Computed values

| Compound | Symmetry | System | Theory | Remark | Net magnetic moment [μB/atom] |
|---|---|---|---|---|---|
| Co₃Eu₂RuSi₄ | C222, No. 21 | - | r2SCAN meta-GGA | - | 1.37 |
| Fe₇Ir | I4/mmm, No. 139 | (100) facet, 10.1 Å film | BEEF-vdW | - | 2.45 |
| ordered MnAl₁.₅Ga₁.₅ | C222, No. 21 | - | HISS | - | 0.94 |
| AgPrSb₂ | P4/nmm, No. 129 | (101) facet, 8.0 Å film | DFT (PBEsol) | - | 0.54 |
| MnPdNi6 | P-6m2 | - | optB86b-vdW | - | 0.94 |
| CrPt5 | P4/mmm | - | r2SCAN meta-GGA | doubtful: the cells may differ in a second way, such as a distortion that only some of them made, so their differences needn't come from the stated change | 0.39 |
| Co₂Y₃Zn | P4/mmm, No. 123 | - | PBEsol+SOC | - | 0.10 |
| MoO₈ReV | P3m1, No. 156 | - | r2SCAN+rVV10 | - | 0.18 |